compound & space group & method & remark & E_mix (ref. Cs2SiF6 and Cs2SiCl6, both Fm-3m) [meV/atom] \\
\hline
Cs2SiCl3F3 & Fmm2 & r²SCAN & doubtful: the cell and its end members may not have kept one structure & 17.14 \\